Computed values

r²SCAN+rVV10 gives P4/mmm K₂PtCl₄(111) with a P6₃/mmc Tb(0001) overlayer a d_min (film–substrate) of 2.67 Å and a dipole potential step across the interface of -0.49 eV. r²SCAN+rVV10 predicts that Cmc2₁ Si₂N₂O(010) with a Pm3̄m NdB₆(111) overlayer has a d_min (film–substrate) of 1.58 Å and a dipole potential step across the interface of -1.44 eV.